Relaxed structures from a DFT study of an extra C atom in amorphous Mo2C

They can include metastable forms, forms that only their symmetry keeps from distorting, and reference structures, such as a clean host or a free molecule. Many lattices were held, and may come from another functional. Learned potentials proposed many of the starting structures, and made any amorphous part.

A cell of the glass with one added C atom (37 C and 72 Mo atoms), relaxed in r2SCAN:
109
Lattice="10.923 0.0618 0.0791 0.0635 11.4683 -0.1022 0.0772 -0.1023 10.7533" pbc="T T T"
Mo 2.768 4.868 0.074
C 8.149 9.96 0.446
Mo 9.375 2.167 0.476
Mo 7.595 6.952 0.504
C 7.027 4.945 0.591
C 1.434 10.57 0.582
Mo 6.579 2.899 0.657
C 3.114 1.885 0.887
Mo 10.942 4.419 1.142
Mo 6.219 9.387 1.342
Mo 10.479 11.473 1.443
Mo 3.552 9.663 1.51
Mo 7.462 0.349 1.557
C 0.266 2.136 1.609
C 4.6 7.753 1.688
Mo 4.766 1.071 1.839
Mo 2.568 7.037 1.773
Mo 10.186 6.888 1.882
C 3.5 4.814 2.037
Mo 5.384 5.751 1.955
Mo 0.756 9.146 2.036
C 8.165 2.38 2.111
Mo 8.374 4.518 2.132
Mo 2.023 0.601 2.21
Mo 8.709 9.204 2.397
Mo 1.954 3.37 2.532
C 0.935 5.512 2.658
C 3.851 11.115 3.03
Mo 4.708 3.444 3.246
C 10.223 10.315 3.211
Mo 9.921 2.435 3.399
C 6.617 4.731 3.409
C 6.773 8.969 3.378
Mo 7.582 6.872 3.458
Mo 6.979 2.321 3.722
Mo 4.905 8.004 3.674
C 9.632 7.572 3.806
Mo 5.926 10.952 3.807
Mo 2.938 5.604 3.974
Mo 0.823 7.141 4.044
Mo 2.666 9.48 4.018
C 1.873 1.915 4.103
Mo 0.538 0.084 4.252
Mo 8.708 11.418 4.291
Mo 0.163 4.481 4.429
Mo 3.265 0.623 4.901
Mo 8.273 4.523 4.85
Mo 10.54 9.256 5.016
Mo 5.526 5.546 5.08
C 5.095 3.412 5.243
C 7.004 0.865 5.273
C 10.007 1.301 5.265
Mo 2.864 3.398 5.392
Mo 7.297 8.775 5.407
C 7.23 6.591 5.701
Mo 9.383 6.705 5.737
C 1.493 8.361 5.715
Mo 3.478 7.653 5.956
Mo 4.867 9.954 5.981
C 8.772 10.142 5.975
Mo 5.341 1.614 6.154
Mo 0.847 1.908 6.183
Mo 8.474 2.222 6.213
C 3.567 5.519 6.177
C 1.002 4.03 6.313
Mo 1.955 10.44 6.349
Mo 1.343 6.141 6.491
Mo 10.177 11.352 6.967
Mo 7.256 11.151 7.079
Mo 7.375 4.858 7.218
Mo 4.755 4.023 7.251
Mo 10.2 4.667 7.443
C 6.344 9.273 7.36
Mo 5.94 7.214 7.458
C 10.485 6.951 7.628
Mo 9.081 8.813 7.592
Mo 0.887 8.567 7.841
Mo 3.161 0.814 7.882
C 8.626 3.394 8.012
C 5.067 1.631 8.235
C 1.284 1.566 8.293
Mo 1.863 3.665 8.285
Mo 3.298 6.301 8.365
Mo 4.259 9.383 8.354
C 2.42 10.257 8.539
Mo 10.204 2.159 8.662
Mo 6.96 2.312 8.652
Mo 8.606 6.664 8.692
C 10.317 9.945 8.717
C 3.809 4.387 9.067
Mo 0.768 11.226 9.331
C 6.562 6.994 9.447
Mo 6.972 9.069 9.421
Mo 0.495 6.054 9.454
Mo 8.762 11.164 9.556
C 0.139 3.882 9.68
Mo 5.847 5.031 9.695
Mo 8.793 4.364 9.946
Mo 5.844 0.153 9.972
Mo 4.278 2.514 9.962
Mo 2.038 8.671 10.169
Mo 3.305 11.262 10.346
C 7.566 1.265 10.404
C 2.507 6.688 10.361
Mo 4.685 7.509 10.401
C 4.974 9.739 10.353
Mo 1.443 2.182 10.526
Mo 9.957 8.777 10.542
C 9.624 6.561 10.58

A cell of the glass after its guest was taken out (36 C and 72 Mo atoms), relaxed in r2SCAN:
108
Lattice="10.923 0.0618 0.0791 0.0635 11.4683 -0.1022 0.0772 -0.1023 10.7533" pbc="T T T"
Mo 2.725 4.863 0.061
C 9.748 6.458 0.145
C 8.115 9.934 0.413
Mo 9.363 2.179 0.489
Mo 7.637 6.94 0.52
Mo 6.558 2.883 0.636
C 7.012 4.942 0.558
C 1.417 10.567 0.584
C 3.096 1.887 0.891
Mo 10.872 4.575 1.076
Mo 6.176 9.333 1.349
Mo 3.531 9.669 1.492
Mo 10.48 11.483 1.467
Mo 7.458 0.351 1.559
C 0.241 2.221 1.597
Mo 2.584 7.051 1.747
C 4.579 7.759 1.688
Mo 4.771 1.099 1.832
Mo 5.372 5.756 1.921
C 3.471 4.846 2.016
Mo 0.727 9.121 2.047
C 8.144 2.36 2.124
Mo 8.295 4.505 2.122
Mo 2.035 0.574 2.202
Mo 9.951 6.851 2.333
Mo 8.671 9.246 2.337
Mo 1.905 3.404 2.522
C 0.928 5.499 2.656
C 3.865 11.117 3.016
Mo 4.676 3.446 3.208
C 10.188 10.272 3.221
Mo 9.917 2.441 3.39
C 6.58 4.748 3.389
Mo 7.432 6.904 3.417
C 6.768 8.987 3.373
Mo 6.96 2.346 3.741
Mo 4.863 8.015 3.685
Mo 5.937 10.961 3.792
Mo 2.934 5.595 3.968
Mo 2.666 9.501 4.025
C 1.879 1.911 4.065
Mo 0.948 7.166 4.057
Mo 0.524 0.077 4.233
Mo 8.71 11.409 4.306
Mo 0.132 4.514 4.399
Mo 8.283 4.589 4.817
Mo 3.267 0.623 4.887
Mo 10.574 9.222 5.014
Mo 5.52 5.522 5.101
C 5.101 3.38 5.214
C 7.013 0.865 5.272
C 10.013 1.294 5.267
Mo 2.873 3.403 5.373
Mo 7.344 8.774 5.374
C 7.269 6.581 5.657
Mo 9.437 6.725 5.7
C 1.524 8.364 5.746
Mo 3.518 7.641 5.961
Mo 4.885 9.977 5.992
C 8.812 10.131 5.978
Mo 5.345 1.596 6.154
Mo 0.855 1.911 6.153
Mo 8.483 2.242 6.193
C 3.572 5.503 6.178
C 1.001 4.028 6.286
Mo 1.959 10.456 6.358
Mo 1.367 6.135 6.497
Mo 10.207 11.323 6.972
Mo 7.295 11.15 7.068
Mo 4.765 3.981 7.245
Mo 7.397 4.873 7.206
Mo 10.218 4.678 7.436
Mo 6.03 7.229 7.415
C 6.391 9.276 7.354
C 10.454 6.971 7.596
Mo 9.056 8.793 7.602
Mo 3.179 0.82 7.891
Mo 0.869 8.578 7.852
C 8.637 3.406 7.996
C 5.088 1.632 8.245
Mo 1.907 3.629 8.241
C 1.281 1.551 8.268
Mo 4.271 9.377 8.331
Mo 3.309 6.307 8.379
C 2.425 10.248 8.54
Mo 6.986 2.308 8.645
Mo 10.217 2.19 8.659
Mo 8.623 6.647 8.78
C 10.312 9.899 8.761
C 3.82 4.391 9.066
Mo 0.777 11.243 9.289
Mo 0.5 6.065 9.388
Mo 6.952 9.063 9.443
C 6.564 7.01 9.456
C 0.18 3.898 9.619
Mo 8.81 11.148 9.593
Mo 5.862 5.049 9.664
Mo 5.838 0.161 9.953
Mo 4.277 2.522 9.968
Mo 8.812 4.383 9.951
Mo 2.023 8.671 10.19
Mo 3.292 11.274 10.331
C 7.566 1.245 10.402
C 2.492 6.687 10.353
Mo 4.693 7.523 10.388
C 4.953 9.743 10.351
Mo 1.42 2.208 10.551
Mo 9.947 8.656 10.589

A cell of the glass after its guest was taken out (36 C and 72 Mo atoms), relaxed in r2SCAN:
108
Lattice="10.923 0.0618 0.0791 0.0635 11.4683 -0.1022 0.0772 -0.1023 10.7533" pbc="T T T"
Mo 2.786 4.9 0.126
C 8.095 10.023 0.354
Mo 9.406 2.169 0.469
Mo 7.557 6.973 0.481
C 7.02 4.962 0.607
C 1.396 10.565 0.617
C 3.121 1.796 0.717
Mo 6.533 2.929 0.68
Mo 10.925 4.495 1.119
Mo 6.152 9.526 1.248
Mo 7.46 0.402 1.528
Mo 10.432 11.413 1.452
C 0.311 2.218 1.593
Mo 3.499 9.742 1.586
C 4.606 7.845 1.695
Mo 10.067 6.974 1.805
Mo 2.62 7.069 1.815
Mo 4.679 1.111 1.945
Mo 5.406 5.848 1.988
C 8.182 2.411 2.102
Mo 8.432 4.539 2.121
C 3.407 4.988 2.124
Mo 0.729 9.064 2.051
Mo 1.862 0.819 2.161
Mo 8.672 9.238 2.268
Mo 1.897 3.555 2.578
Mo 4.705 3.559 3.201
C 10.191 10.208 3.225
C 6.864 8.916 3.288
C 3.129 2.087 3.441
Mo 9.983 2.38 3.353
C 6.66 4.778 3.412
Mo 7.622 6.898 3.441
C 4.157 10.287 3.609
Mo 7.002 2.366 3.726
C 9.652 5.98 3.694
Mo 4.951 8.208 3.658
Mo 6.177 10.955 3.728
Mo 0.682 6.865 3.973
Mo 3.026 5.763 4.101
Mo 2.457 9.172 4.141
Mo 0.686 11.359 4.106
Mo 8.799 11.429 4.271
Mo 0.224 4.37 4.473
Mo 3.281 0.518 4.767
Mo 8.322 4.506 4.813
Mo 10.507 9.147 5.021
Mo 5.568 5.548 5.073
C 10.19 1.257 5.208
C 5.158 3.382 5.217
C 7.099 0.914 5.27
Mo 2.944 3.306 5.357
Mo 7.338 8.765 5.369
C 7.271 6.588 5.712
C 1.372 8.176 5.744
Mo 9.408 6.673 5.803
Mo 4.823 9.988 5.882
C 8.81 10.11 5.946
Mo 5.34 1.529 6.097
Mo 3.426 7.632 6.06
Mo 8.594 2.197 6.19
C 3.597 5.463 6.234
Mo 0.948 1.779 6.256
C 1.043 3.926 6.324
Mo 1.957 10.342 6.376
Mo 1.368 6.063 6.547
Mo 7.29 11.146 7.038
Mo 10.181 11.332 6.96
Mo 7.394 4.833 7.204
Mo 4.752 3.944 7.251
C 6.281 9.32 7.298
Mo 5.974 7.234 7.419
Mo 10.222 4.66 7.493
Mo 9.059 8.797 7.573
C 10.491 6.949 7.673
Mo 3.175 0.786 7.814
Mo 0.875 8.575 7.875
C 8.658 3.385 7.992
C 5.105 1.615 8.187
Mo 1.94 3.671 8.274
Mo 4.199 9.36 8.297
C 1.341 1.593 8.372
Mo 3.329 6.312 8.415
Mo 10.231 2.135 8.635
Mo 6.991 2.323 8.627
C 2.401 10.281 8.568
Mo 8.574 6.646 8.682
C 10.293 9.98 8.672
C 3.841 4.389 9.094
C 6.529 7.025 9.419
Mo 6.937 9.103 9.382
Mo 0.747 11.222 9.387
Mo 0.512 6.101 9.5
Mo 8.734 11.239 9.482
C 0.158 3.937 9.663
Mo 5.869 5.042 9.658
Mo 5.833 0.176 9.929
Mo 4.308 2.503 9.922
Mo 8.846 4.378 9.939
Mo 2.023 8.696 10.199
C 4.936 9.765 10.281
C 7.546 1.31 10.401
C 2.514 6.708 10.402
Mo 4.701 7.562 10.412
Mo 3.299 11.256 10.377
Mo 1.439 2.256 10.486
C 9.597 6.6 10.547
Mo 9.905 8.849 10.467

A cell of the glass after its guest was taken out (36 C and 72 Mo atoms), relaxed in r2SCAN:
108
Lattice="10.923 0.0618 0.0791 0.0635 11.4683 -0.1022 0.0772 -0.1023 10.7533" pbc="T T T"
Mo 2.786 4.871 0.121
C 8.103 9.971 0.383
Mo 9.389 2.145 0.48
Mo 7.567 6.948 0.483
C 7.016 4.951 0.617
C 1.405 10.533 0.583
Mo 6.587 2.913 0.652
C 3.17 1.74 0.769
Mo 10.859 4.501 1.054
Mo 6.149 9.48 1.303
Mo 10.511 11.458 1.449
Mo 3.498 9.668 1.49
Mo 7.506 0.37 1.559
C 0.304 2.202 1.628
C 4.596 7.814 1.712
Mo 4.769 0.889 1.821
Mo 2.617 7.017 1.815
Mo 10.072 6.983 1.835
Mo 5.381 5.8 2
Mo 0.715 9.063 2.043
C 8.168 2.405 2.112
Mo 8.422 4.538 2.134
C 3.396 4.942 2.125
Mo 1.991 0.741 2.224
Mo 8.683 9.221 2.281
Mo 1.796 3.608 2.598
C 3.814 11.006 3.061
Mo 4.623 3.475 3.236
C 10.198 10.237 3.211
C 6.814 8.965 3.315
Mo 9.947 2.399 3.352
C 6.637 4.738 3.394
Mo 7.615 6.918 3.42
C 2.871 2.251 3.62
Mo 6.949 2.351 3.713
C 9.664 6.022 3.721
Mo 4.926 8.062 3.717
Mo 6.042 10.961 3.826
Mo 0.718 6.923 3.983
Mo 2.617 9.417 4.007
Mo 3.001 5.718 4.104
Mo 0.649 11.417 4.137
Mo 8.761 11.404 4.283
Mo 0.17 4.41 4.499
Mo 3.258 0.65 4.834
Mo 8.296 4.537 4.801
Mo 10.583 9.174 4.996
Mo 5.556 5.519 5.054
C 10.142 1.276 5.215
C 5.111 3.373 5.234
C 7.073 0.908 5.269
Mo 2.89 3.391 5.434
Mo 7.353 8.753 5.365
C 7.265 6.563 5.693
C 1.485 8.23 5.659
Mo 9.402 6.681 5.814
Mo 4.882 10.014 5.943
C 8.839 10.085 5.915
Mo 3.485 7.663 5.988
Mo 5.367 1.579 6.169
Mo 8.567 2.213 6.175
Mo 0.899 1.816 6.291
C 3.619 5.527 6.26
Mo 2.007 10.367 6.329
C 1.007 3.95 6.367
Mo 1.392 6.072 6.522
Mo 7.34 11.142 7.034
Mo 10.179 11.323 6.954
Mo 7.414 4.826 7.209
Mo 4.798 4.005 7.267
C 6.359 9.291 7.312
Mo 5.99 7.202 7.4
Mo 10.216 4.673 7.518
Mo 9.079 8.791 7.56
C 10.511 6.947 7.664
Mo 3.185 0.778 7.847
Mo 0.9 8.56 7.817
C 8.662 3.359 7.994
C 5.074 1.65 8.24
Mo 1.931 3.656 8.314
Mo 4.237 9.341 8.278
C 1.361 1.576 8.402
Mo 3.331 6.3 8.408
C 2.409 10.225 8.526
Mo 6.997 2.284 8.631
Mo 10.248 2.13 8.653
Mo 8.597 6.651 8.704
C 10.324 9.953 8.668
C 3.844 4.38 9.093
C 6.541 7.001 9.416
Mo 6.953 9.074 9.399
Mo 0.78 11.202 9.361
Mo 0.532 6.099 9.477
Mo 8.77 11.189 9.51
C 0.145 3.907 9.632
Mo 5.874 5.026 9.672
Mo 5.845 0.155 9.942
Mo 8.813 4.347 9.933
Mo 4.316 2.506 9.98
Mo 2.042 8.662 10.169
C 4.962 9.725 10.266
Mo 3.303 11.229 10.327
C 7.57 1.256 10.411
C 2.527 6.686 10.403
Mo 4.709 7.522 10.417
Mo 9.931 8.809 10.464
Mo 1.449 2.208 10.551
C 9.62 6.527 10.584

A cell of the glass with one added C atom (37 C and 72 Mo atoms), relaxed in r2SCAN:
109
Lattice="10.9858 0.2019 0.1606 0.2023 10.9319 -0.0654 0.1575 -0.0646 11.2716" pbc="T T T"
C 1.889 0.241 0.18
Mo 10.903 1.404 0.158
C 6.769 1.697 0.269
Mo 1.291 6.637 0.342
Mo 0.912 9.499 0.341
Mo 6.157 8.908 0.405
Mo 2.937 1.916 0.587
Mo 5.624 6.069 0.943
C 9.697 3.013 0.986
Mo 0.569 3.814 1.013
Mo 5.625 3.339 1.058
Mo 8.284 4.676 1.083
Mo 8.353 7.367 1.109
Mo 9.178 9.97 1.05
C 10.509 7.973 1.156
Mo 3.527 8.05 1.369
Mo 5.424 0.564 1.582
Mo 8.384 1.484 1.58
Mo 3.283 4.765 1.798
C 10.514 0.211 2.027
C 4.827 9.558 2.026
C 1.359 5.564 2.113
Mo 2.902 10.501 2.108
C 2.232 2.976 2.247
C 7.595 9.126 2.195
C 6.667 4.639 2.331
Mo 10.318 6.304 2.542
Mo 1.012 1.357 2.759
C 4.159 6.67 2.789
Mo 0.402 8.889 2.809
Mo 5.979 7.96 2.97
Mo 9.683 3.475 3.186
Mo 3.819 2.258 3.504
Mo 7.536 10.773 3.548
C 5.556 0.962 3.632
Mo 6.685 2.777 3.582
Mo 5.063 4.987 3.625
Mo 2.164 6.875 3.634
C 8.485 1.742 3.703
Mo 1.185 4.138 3.686
Mo 8.641 8.216 3.848
Mo 7.748 5.545 3.924
Mo 4.647 10.228 4.147
Mo 9.89 0.179 4.233
C 2.558 0.614 4.194
C 10.627 7.516 4.214
C 6.953 7.387 4.787
Mo 1.848 9.757 4.751
C 4.981 3.292 4.954
C 1.667 5.523 5.148
C 3.211 8.335 5.087
C 10.615 3.741 5.152
Mo 4.824 7.134 5.208
C 8.7 9.805 5.17
Mo 0.887 1.77 5.331
Mo 10.078 5.799 5.337
Mo 8.695 2.911 5.6
Mo 5.771 1.43 5.768
Mo 3.435 4.587 5.852
Mo 6.747 9.265 5.925
C 8.217 4.985 5.978
Mo 10.386 8.636 6.019
C 10.13 1.135 6.223
C 5.058 10.499 6.181
Mo 6.304 4.218 6.309
Mo 3.103 0.775 6.369
Mo 1.889 7.105 6.392
C 2.413 2.771 6.633
Mo 0.904 4.183 6.616
Mo 7.564 6.85 6.785
Mo 8.421 0.192 6.877
C 5.566 7.784 7.061
Mo 0.779 10.494 7.099
Mo 3.716 9.011 7.171
Mo 4.061 2.961 7.906
Mo 4.925 5.909 7.902
Mo 10.464 6.788 7.941
Mo 6.957 2.254 8.001
Mo 10.097 2.275 8.012
Mo 8.764 4.607 8.044
Mo 5.28 0.092 8.192
C 3.141 7.178 8.167
Mo 8.592 8.878 8.266
C 10.75 8.963 8.291
C 10.815 4.432 8.559
Mo 1.888 5.642 8.737
Mo 6.167 8.577 8.846
C 0.559 1.05 8.947
C 8.549 1.131 8.87
Mo 2.56 0.544 8.98
Mo 1.712 8.489 8.984
Mo 1.268 3.007 9.479
Mo 10.258 10.786 9.531
C 3.253 2.432 9.742
Mo 6.218 4.418 9.674
Mo 7.586 6.651 9.98
C 8.3 4.655 10.143
Mo 5.237 1.73 10.213
Mo 4.305 7.031 10.167
C 5.74 10.329 10.176
Mo 10.295 5.406 10.344
Mo 10.249 8.032 10.308
Mo 7.668 10.897 10.274
Mo 8.533 2.592 10.421
Mo 3.659 4.39 10.51
C 8.234 8.766 10.513
C 1.426 4.777 10.6
Mo 3.805 9.945 10.578
C 2.64 8.196 10.839

A cell of the glass with one added C atom (37 C and 72 Mo atoms), relaxed in r2SCAN:
109
Lattice="11.0357 -0.1371 0.2973 -0.1368 11.0292 0.0836 0.2984 0.0854 11.1319" pbc="T T T"
Mo 2.17 8.809 0.266
Mo 1.946 0.886 0.515
Mo 2.004 5.635 0.505
Mo 4.417 7.118 0.498
Mo 8.436 4.103 0.888
Mo 9.268 0.951 0.962
C 7.568 8.159 0.992
Mo 6.468 0.517 1.389
Mo 0.291 3 1.506
C 0.056 5.064 1.479
C 0.162 0.665 1.733
C 5.518 2.611 1.774
Mo 10.786 6.909 1.769
Mo 3.208 3.255 1.903
C 3.534 5.671 2.028
Mo 3.621 10.275 2.002
C 3.32 1.222 2.072
Mo 5.559 4.743 2.064
Mo 5.84 8.791 2.115
Mo 8.756 9.326 2.209
Mo 7.681 6.539 2.454
Mo 0.63 9.682 2.478
C 8.173 0.299 2.615
Mo 2.733 7.651 2.726
C 7.52 4.464 2.819
Mo 7.555 2.4 3.071
Mo 1.524 5.168 3.087
C 1.541 3.131 3.257
C 10.112 8.212 3.318
Mo 1.652 1.08 3.377
Mo 4.918 1.708 3.49
C 4.136 8.854 3.575
Mo 9.895 0.95 3.723
Mo 9.14 4.927 4.155
Mo 4.043 5.335 4.151
Mo 5.748 7.336 4.266
Mo 0.518 7.551 4.293
Mo 7.529 10.182 4.405
Mo 4.979 10.445 4.515
C 9.099 2.816 4.596
C 0.139 5.45 4.602
C 7.517 6.248 4.631
Mo 0.106 3.327 4.803
Mo 2.245 9.946 4.781
Mo 3.015 3.037 4.898
Mo 6.395 4.373 4.86
Mo 8.705 7.924 4.944
C 3.345 0.853 5.046
Mo 3.506 7.876 5.474
C 9.131 0.26 5.567
Mo 7.407 1.641 5.56
Mo 10.735 10.051 5.763
Mo 1.901 5.506 5.916
C 4.613 3.973 6.138
Mo 4.928 1.695 6.331
C 1.574 3.436 6.316
C 10.381 8.04 6.315
C 6.093 10.862 6.307
Mo 8.668 3.575 6.616
Mo 5.858 8.735 6.619
Mo 10.29 5.89 6.68
Mo 1.5 1.317 6.802
Mo 7.49 6.01 6.753
C 1.413 10.262 6.932
Mo 4.782 5.937 7.048
Mo 3.738 10.432 7.049
Mo 1.163 8.24 7.105
Mo 8.232 9.969 7.057
C 2.81 6.909 7.175
C 7.723 7.986 7.195
Mo 9.786 1.312 7.324
Mo 3.181 3.485 7.689
Mo 6.08 3.581 7.791
Mo 0.218 4.002 7.758
Mo 6.513 0.166 8.337
Mo 9.455 7.726 8.356
C 9.507 2.945 8.632
C 6.444 5.585 8.621
C 5.202 9.479 8.575
C 8.7 0.123 8.729
Mo 1.998 5.778 8.708
Mo 3.682 8.093 8.663
Mo 10.598 10.193 8.665
C 2.207 1.738 8.755
Mo 8.66 4.912 9.043
C 10.644 5.884 8.971
Mo 6.55 7.699 9.024
Mo 2.013 10.57 9.143
Mo 4.274 1.264 9.261
C 4.469 3.311 9.427
Mo 0.236 1.865 9.565
Mo 4.465 5.375 9.618
Mo 0.745 7.779 9.826
Mo 8.262 1.872 9.925
C 9.993 8.799 10.144
C 2.975 7.035 10.252
C 6.208 0.872 10.422
Mo 2.493 3.303 10.353
C 7.522 3.83 10.445
Mo 8.255 9.89 10.47
Mo 5.31 9.864 10.671
Mo 10.998 4.732 10.814
C 3.45 10.741 10.849
Mo 5.834 2.904 10.931
Mo 6.747 5.776 10.851
Mo 9.181 7.003 11.01
C 6.739 8.147 11.179
C 10.161 2.848 11.264
Mo 10.987 10.152 11.457

A cell of the glass after its guest was taken out (36 C and 72 Mo atoms), relaxed in r2SCAN:
108
Lattice="11.0357 -0.1371 0.2973 -0.1368 11.0292 0.0836 0.2984 0.0854 11.1319" pbc="T T T"
Mo 2.174 8.812 0.268
Mo 1.945 0.882 0.519
Mo 1.979 5.619 0.498
Mo 4.397 7.128 0.493
Mo 8.236 4.048 0.777
Mo 9.289 0.936 0.987
C 7.559 8.132 0.973
Mo 6.491 0.5 1.396
Mo 0.25 3.006 1.508
C 0 5.057 1.507
C 0.17 0.654 1.745
C 5.476 2.638 1.694
Mo 10.797 6.914 1.783
Mo 3.19 3.253 1.887
Mo 5.541 4.768 2.03
C 3.519 5.663 2.033
Mo 3.627 10.274 2.002
C 3.326 1.224 2.066
Mo 5.847 8.798 2.118
Mo 8.745 9.307 2.202
Mo 7.698 6.532 2.428
Mo 0.636 9.674 2.492
C 8.186 0.289 2.628
C 7.547 4.454 2.739
Mo 2.743 7.637 2.728
Mo 7.545 2.395 3.043
Mo 1.513 5.163 3.1
C 1.52 3.12 3.236
C 10.103 8.206 3.33
Mo 1.676 1.066 3.385
Mo 4.946 1.722 3.439
C 4.14 8.851 3.585
Mo 9.905 0.946 3.73
Mo 9.214 4.925 4.048
Mo 4.037 5.301 4.161
Mo 5.783 7.338 4.266
Mo 0.502 7.546 4.304
Mo 7.55 10.184 4.419
C 9.116 2.827 4.532
Mo 4.994 10.445 4.512
C 0.152 5.44 4.632
C 7.572 6.225 4.626
Mo 0.116 3.312 4.818
Mo 6.425 4.401 4.824
Mo 2.26 9.931 4.78
Mo 2.984 3.006 4.922
C 3.375 0.843 5.005
Mo 8.709 7.918 4.989
Mo 7.417 1.663 5.543
Mo 3.525 7.846 5.472
C 9.147 0.291 5.595
Mo 10.739 10.065 5.78
Mo 1.89 5.478 5.951
C 4.62 3.961 6.096
Mo 4.928 1.685 6.317
C 10.408 8.042 6.328
C 6.115 10.866 6.295
C 1.565 3.427 6.373
Mo 8.66 3.625 6.521
Mo 5.865 8.739 6.609
Mo 10.293 5.879 6.711
Mo 7.462 6.02 6.778
Mo 1.432 1.337 6.897
C 1.422 10.277 6.924
Mo 4.778 5.903 7.039
Mo 3.731 10.433 7.045
Mo 1.185 8.246 7.106
Mo 8.242 9.982 7.069
C 2.818 6.894 7.186
C 7.726 7.997 7.198
Mo 9.76 1.365 7.376
Mo 3.209 3.466 7.712
Mo 6.1 3.539 7.783
Mo 0.161 3.987 7.795
Mo 6.522 0.179 8.325
Mo 9.465 7.75 8.344
C 9.244 3.034 8.531
C 5.196 9.494 8.566
C 6.448 5.541 8.664
Mo 1.975 5.77 8.719
Mo 3.693 8.078 8.667
Mo 10.619 10.204 8.68
C 8.721 0.133 8.755
C 2.254 1.741 8.792
Mo 8.573 4.926 9.049
C 10.539 5.896 9.033
Mo 6.529 7.702 9.008
Mo 2.054 10.559 9.146
Mo 4.338 1.292 9.293
C 4.527 3.31 9.505
Mo 0.286 1.839 9.641
Mo 4.476 5.361 9.624
Mo 0.756 7.781 9.826
Mo 8.245 1.846 9.945
C 9.997 8.8 10.144
C 2.968 7.021 10.256
C 6.252 0.906 10.419
Mo 2.484 3.307 10.367
Mo 8.263 9.897 10.485
Mo 5.316 9.872 10.655
Mo 10.946 4.721 10.822
Mo 6.075 3.023 10.902
Mo 6.78 5.819 10.86
C 3.471 10.758 10.869
Mo 9.23 6.972 10.992
C 10.033 2.839 11.19
C 6.721 8.169 11.171
Mo 10.983 10.146 11.462
